isolated Te⁰–Pt⁰ atom pair, lowest electronic state found, classical scattering by the repulsive part of the potential, by centre-of-mass energy by scalar-relativistic Hartree-Fock (remark: not checked against measurements) => transport cross-section σ<sub>tr</sub> at E = 100 eV 5.79 Å², transport cross-section σ<sub>tr</sub> at E = 300 eV 3.85 Å², transport cross-section σ<sub>tr</sub> at E = 1000 eV 2.23 Å², transport cross-section σ<sub>tr</sub> at E = 3000 eV 1.25 Å²
a-InGaO (In:Ga = 1:5), Ga atom (bonded to 6 O; 3.60 Å from the defect) at interstitial H (charge -1; as H on metal; nearest metals Ga at 1.7 Å, In at 2.0 Å, Ga at 3.1 Å, Ga at 3.2 Å and Ga at 3.2 Å) by r2SCAN (remark: not checked against measurements; a learned potential made the glass; usually not the lowest form at this charge; includes a lasting rearrangement of the glass; without the cell's charged background, about 0.2 eV higher per unit of positive charge; with the core hole its sign may differ) => initial-state ΔBE(Ga 1s) vs. the Ga mean in the defect-free film -0.61 eV, initial-state ΔBE(Ga 1s) vs. the same atom without the defect -0.21 eV
orthorhombic (Pca2_1) Hf<sub>0.5</sub>Zr<sub>0.5</sub>O<sub>2</sub>(001) ferroelectric capacitor with Mo(110) electrodes at zero bias, 8 cation planes thick, ordered alloy, bcc Mo strained to fit the film, abrupt single-domain model, polarization counted from cubic fluorite, with La in place of all the outermost cations and 1/2 O removed for each outermost cation at its top interface by r2SCAN+rVV10 (remark: not checked against measurements) => ΔΦ<sub>Bn</sub> (mean of top and bottom interfaces, up minus down polarization) -0.32 eV, energy per unit area for upward polarization relative to downward -0.45 J/m^2, top-contact voltage for zero energy difference between opposite polarizations, to linear order 0.45 V
AlMe3 adsorbed on fluorinated β-Ga2O3(010), with 2.9 terminal F and 8.7 bridging F per nm², coverage 0.73 per nm², intact by r2SCAN+rVV10 (remark: partly dissociated, with a bond stretched by over 18%; the surface is metastable, as it has a lower form; at best metastable, as a reacted form is lower in r2SCAN+rVV10) => net atoms-in-molecules (Bader) charge on the adsorbate 0.47 e, adsorption-induced vacuum level shift -0.84 eV
pyrite-type osmium dioxide, r2SCAN structure by LAK => average carrier speed at the Fermi level 3.17 ×10⁵ m/s
cubic diamond (carbon), Y on a lattice site, in its lowest form at each charge by DD-r2SCAN (remark: the spin is unsure) => minimum eigenvalue of the elastic dipole tensor P(q = +1), electron chemical potential at the VBM (positive for a defect that expands the host) 36.7 eV, middle principal elastic dipole moment at charge +1, Fermi level at VBM (sign convention: positive expands the crystal) 49.6 eV, largest principal value of the elastic dipole tensor in charge state +1 with the Fermi level at the VBM (positive for lattice expansion) 63.1 eV
CHCHCHCHCHCHCCH(ads) → CHCHCHCHCHCHCC(ads) + H(ads) on the Cu(111) surface by rev-vdW-DF2 (remark: this method missed its lab check) => E<sub>TS</sub> − E<sub>IS</sub>, with the adsorbed reactant as initial state 1.36 eV
the gas-phase dissociative electron attachment e⁻ + TaCl4(NMe2) → TaCl3(NMe2)⁻ + Cl by ωB97M-V//ωB97X-D3(BJ) (remark: not checked against measurements; a ground state's spin is unsure; spin-contaminated) => minimum energy thermochemically required for the reaction at 0 K 2.58 eV
cleavage of the Al–N bond by aqueous HF<sub>2</sub>⁻ in the Al(OH)<sub>2</sub>(H<sub>2</sub>O)-NHAl(OH)<sub>2</sub>(H<sub>2</sub>O) cluster model of AlN, 3 further explicit waters, etchant at 1 mol/L, a path on which the metal first binds the new group by ωB97M-V/C-PCM//B3LYP-D4 (remark: this method missed its lab check; the metal has fewer neighbors than in many solids, so may react far more easily than its film; the metal may hold too few waters; ωB97M-V's barriers on metals are below measured ones; forms with a further bridge, which can be much lower, were left out) => Δ‡G at 25 °C (greatest increase from the reactants or any preceding local minimum) 48.6 kJ mol⁻¹, lg(k/s⁻¹) per bond from Eyring theory at 25 °C and c(etchant) = 1 mol/L 4.3
As in place of one Si atom in the top plane of the Mo/Si-terminated tetragonal MoSi2(110) surface by rev-vdW-DF2 => signed vertical distance of As above the clean slab's top atoms 0.34 Å, distance of As from the ideal lattice position 0.34 Å, r(As–nearest Si) 2.62 Å, r(As–nearest Mo) 2.63 Å, Bader charge on As -0.43 e, maximum host-atom displacement 0.12 Å
aqueous equilibrium [Hf(OH)2(H2O)6]²⁺ + HSO4⁻ + H⁺ ⇌ [Hf(SO4)(H2O)7]²⁺ + H2O, ligand, in any protonation state: sulfate by ωB97M-V/SMD//B3LYP-D4 with 12 explicit outer waters (remark: not checked against measurements, and ωB97M-V/SMD's mean absolute error on binding constants is 1.8 log units) => log10(K<sub>eq</sub>) at T = 25 °C 9.3, standard free energy of reaction (ΔG°_r, 25 °C) -52.8 kJ mol⁻¹
OH-terminated amorphous SiO<sub>2</sub> (4.1 OH nm⁻²), bis(ethylcyclopentadienyl)ruthenium adsorbed on a full inhibitor layer of dichlorodimethylsilane (bound by SiMe2Cl2 + H* → SiC2H6Cl* + HCl; 2.8 per nm²), 1.45 nm² cell, gas at 10 Pa by transition-state theory on HSE06-D3(BJ)//r2SCAN+rVV10 (remark: not checked against measurements; one patch of a glass that a learned potential made; the slab has a lower form; with estimated vibrations) => log₁₀ of the equilibrium fractional surface coverage of the undissociated molecule at 250 °C, reactions excluded -8.6
Ge-Ge bond-breaking attack of HF<sub>2</sub>⁻(aq) on the GeH<sub>2</sub>(GeH<sub>3</sub>)-GeH<sub>3</sub> cluster model of germanium, 3 further explicit waters, etchant at 1 mol/L, direct path with no adduct by LC-ωPBE-D3(BJ)/SMD//B3LYP-D4 (remark: this method missed its lab check) => G(reactant complex) − G(separated reactants) at 25 °C 28.2 kJ mol⁻¹, Gibbs energy of the transition state relative to the separated reactants (Ge-F forms, Ge-Ge breaks and H transfer, 25 °C) 162.8 kJ/mol, Gibbs free energy of the product complex relative to the separated reactants at 25 °C 43.5 kJ mol⁻¹
gas-phase dissociative electron attachment e⁻ + SnMe(OH)2 → Sn(OH)2⁻ + CH3 by r2SCAN-D4//ωB97X-D3(BJ) (remark: not checked against measurements) => minimum energy thermochemically required for the reaction at 0 K 0.14 eV
tetragonal (P42/nmc) Hf0.5Zr0.5O2 with Gd on 3.12% of the cation sites and Ta on 3.12% of the cation sites, stress-free, one quasi-random Hf15Zr15GdTaO64 cell by r2SCAN+rVV10 (remark: this method missed its lab check) => energy relative to the polar orthorhombic Pca2_1 phase 47.8 meV per formula unit
attack of aqueous NH<sub>3</sub> on SiH(SiH<sub>3</sub>)<sub>2</sub>–H (molecular model of Si) with Si–H bond rupture, 3 further explicit waters, etchant at 1 mol/L, direct path with no adduct by LC-ωPBE-D3(BJ)/SMD//B3LYP-D4 (remark: this method missed its lab check) => G(reactant complex) − G(separated reactants) at 25 °C 27.5 kJ mol⁻¹, ΔG(INT) relative to isolated reactants (bond cleaved, new group on central atom, T = 25 °C) 152.6 kJ mol⁻¹, Gibbs free energy of the product complex relative to the separated reactants at 25 °C 18.2 kJ mol⁻¹
isolated Mn⁰–Zn⁰ atom pair, lowest electronic state found by scalar-relativistic r2SCAN => splitting between the two lowest-energy electron configurations found (R = 0.3 Å) 0.06 eV, splitting between the two lowest-energy electron configurations found (R = 0.4 Å) 0.80 eV, splitting between the two lowest-energy electron configurations found (R = 0.45 Å) 0.73 eV, splitting between the two lowest-energy electron configurations found (R = 0.5 Å) 0.27 eV, splitting between the two lowest-energy electron configurations found (R = 0.6 Å) 0.03 eV, splitting between the two lowest-energy electron configurations found (R = 0.7 Å) 0.16 eV
one Ag-for-Al substitution 4.0 Å deep in Al<sub>3</sub>Ti(110) with Al termination by RPBE on rescaled rev-vdW-DF2 geometries (remark: the same calculation in rev-vdW-DF2 missed its lab check on pure metals) => E<sub>f</sub>(Ag_Al) with respect to solid Ag and Al 1.42 eV
Ni impurity at the coincidence interface of (111)-oriented Cu and (0001)-oriented Ru, one solute atom per 0.72 nm², matched at 13:12 surface cells, rotated by 16.1°, Ru strained by -2.7% and -2.7% by PBEsol (remark: not checked against measurements; an idealized interface, with no sites tried inside the Ru) => ΔE<sub>seg</sub> for the most stable segregation site, bulk Cu substitutional reference (negative = attractive) -0.05 eV
nickel monoaluminide (NiAl) (Pm-3m, no. 221) by PBEsol on rescaled r2SCAN geometries (remark: not checked against measurements) => area-normalized bulk ballistic conductance G<sub>bal</sub>/A along [011] at 300 K 1.03 ×10¹⁵ S/m²
the reaction CHC(O)O* + O* → CC(O)O* + OH* on Ir(211) by r2SCAN+rVV10//rev-vdW-DF2 (remark: not checked against measurements) => ΔE<sub>rxn</sub> (species adsorbed separately) -0.22 eV
H/TaSi<sub>2</sub>(10-12) (Si-terminated surface), 1.0 H atoms/nm², most stable site by rev-vdW-DF2 => signed vertical distance of H above the clean slab's top atoms 0.79 Å, r(H–nearest Si) 1.64 Å, r(H–nearest Ta) 2.04 Å, Bader charge on H -0.56 e
niobium monocarbide (NbC) (Fm-3m, no. 225), 1/2[1-10](110) slip by RPBE on r2SCAN geometries (remark: not checked against measurements) => γ<sub>us</sub> (normal relaxation only) 1377 mJ/m²
amorphous InGaZnO<sub>4</sub> with a surface OH concentration of 6.9 per nm², reaction O-Zr(NMe2)3* + H2O → O-Zr(NMe2)2(OH)* + HNMe2 (co-reactant's ligand exchange; following O-H* + Zr(NMe2)4 → O-Zr(NMe2)3* + HNMe2; the grafted Zr is bonded to one O and one OH of the surface), 1.16 nm² cell by RPBE//r2SCAN+rVV10 (remark: r2SCAN+rVV10 missed its lab check on barriers; a higher saddle may lie on the way; a lower path may exist; one patch of a glass that a learned potential made) => ΔE‡ (from the adsorbed state) 0.79 eV, E<sub>TS</sub> − E(separated reactants) 0.11 eV, energy barrier of the reverse surface reaction, from adsorbed products 0.88 eV
isolated Sr⁰–Cd⁰ atom pair, lowest electronic state found, relative to the separate atoms by scalar-relativistic PBE0 (remark: not checked against measurements) => interaction energy ΔE<sub>int</sub> at 0.3 Å 10799.3 eV, interaction energy ΔE<sub>int</sub> at 0.35 Å 7377.1 eV, interaction energy ΔE<sub>int</sub> at 0.4 Å 5188.3 eV, interaction energy ΔE<sub>int</sub> at 0.45 Å 3656.6 eV, interaction energy ΔE<sub>int</sub> at 0.5 Å 2658.7 eV, interaction energy ΔE<sub>int</sub> at 0.6 Å 1521.2 eV
Pt(cyclo[CH2CH2CHCHCH2CHCHCH])(CH3)2 adsorbed on Si-terminated PtSi(011) (axes b < a < c) by r2SCAN+rVV10//rev-vdW-DF2 (remark: the same calculation in rev-vdW-DF2 missed its lab check) => formation energy relative to Pt(s), CH<sub>4</sub>(g) and H<sub>2</sub>(g) 8.84 eV
Hf<sub>2</sub>In<sub>5</sub> (P4/mbm, no. 127), r2SCAN structure by PBEsol => ρλ along the a axis at constant λ 47.7 ×10⁻¹⁶ Ω m², product of bulk resistivity and electron mean free path for current along c, with constant mean free path 10.3 ×10⁻¹⁶ Ω m², ρλ product (constant mean free path, from the direction-averaged conductivity) 21.5 ×10⁻¹⁶ Ω m²
Al<sub>2</sub>O<sub>3</sub>/Al<sub>0.25</sub>Ga<sub>0.75</sub>N(0001) interface, added F atom (bonded to 3 Al at 1.75 to 2.07 Å; 1.1 Å into the amorphous Al2O3 from the interface at the N face (000-1) of Al0.25Ga0.75N) at an O vacancy with added 2 F (charge 0; 1.2 Å into the amorphous Al2O3 from the interface at the N face (000-1) of Al0.25Ga0.75N) in a stack by HSE06 ΔSCF (remark: atoms' shifts narrowly missed their lab check; one small model of the interface; the glass has partly ordered) => energy separation between the F 1s core level and the Al<sub>0.25</sub>Ga<sub>0.75</sub>N VBM, after calibration to one experimental XPS peak 684.73 eV
uncovered (111) face of rhodium, surface Rh atom (bonded to H and 9 Rh, and to Si of the adsorbate; 0.1 Å above the adsorbate-free surface's top heavy atom; one of 2 alike) beside reacted SiH3 (split into SiH (on Rh) and 2 × H (on Rh)), coverage 1.01 per nm² by r2SCAN ΔSCF on r2SCAN+rVV10 geometries (remark: its lab check passed, but had no case like this; other products may be lower) => Rh 3d5/2 core-level binding energy relative to E<sub>F</sub> (calibrated against one experimental peak) 307.05 eV, E<sub>B</sub>(Rh 3d5/2) − E<sub>B</sub>(substrate Rh 3d5/2) -0.17 eV, Rh 3d5/2 initial-state shift vs. the substrate line -0.42 eV, relaxation contribution to the Rh 3d5/2 chemical shift with respect to the substrate peak 0.25 eV
Ti substituting for one Si atom at a depth of 0.6 Å in Co/Si-terminated CoSi(100) by r2SCAN+rVV10 on rescaled rev-vdW-DF2 geometries (remark: the same calculation in rev-vdW-DF2 missed its lab check on pure metals; the slab may have a lower magnetic state) => segregation energy relative to the equivalent site 4.4 Å below the surface (negative if this site is favored) -0.28 eV
an isolated pair of neutral Ca and Cu atoms, lowest electronic state found, relative to the separate atoms by scalar-relativistic CCSD(T) (remark: not checked against measurements) => interaction energy ΔE<sub>int</sub> at 1.2 Å 30.30 eV, interaction energy ΔE<sub>int</sub> at 1.3 Å 19.50 eV, interaction energy ΔE<sub>int</sub> at 1.4 Å 12.66 eV, interaction energy ΔE<sub>int</sub> at 1.5 Å 8.252 eV, interaction energy ΔE<sub>int</sub> at 1.6 Å 5.394 eV, interaction energy ΔE<sub>int</sub> at 1.8 Å 2.128 eV
IrAl (Pm-3m, no. 221), Cu-for-Ir substitution by r2SCAN + defect scattering theory (remark: not checked against measurements; spin-orbit coupling would change it) => residual resistivity per atomic percent in the dilute limit 5.40 μΩ cm per at.%